Computed values

BaH2 (Pnma), Y substituting for Ba, 1 in 8
functional: r2SCAN
cell length a: 6.687 Å
unit-cell edge length b: 4.095 Å
c-axis lattice parameter: 7.580 Å
doped-site bond distance d_avg, averaged over the 9 nearest neighbours: 2.357 Å
change in cell volume per atom: -6.161 %

rhombohedral GeSb2Se4 (R3m, no. 160), freestanding sheet, 1L nanosheet
functional: HSE06
remark: doubtful
EA: 4.7 eV

Sr2HfSnO6 (Pmna)
functional: PBE
remark: doubtful: it includes the strain energy of another functional's geometry
E_f: -2.8 eV/atom

1T-TiSe2, freestanding sheet, number of layers: 3
functional: LDA
average DOS within approximately ±0.2 eV of the Fermi level: 0.300 states/eV per atom